Computed values

Formula, Symmetry, Case, Method, Mean initial-state estimate of the Ni 2p3/2 binding energy [eV], Range of the initial-state estimates of Ni 2p3/2 over the sites [eV]
NiPdSi2, P2_1/m, element: Ni, "r2SCAN, initial state alone", 853.49, 0.00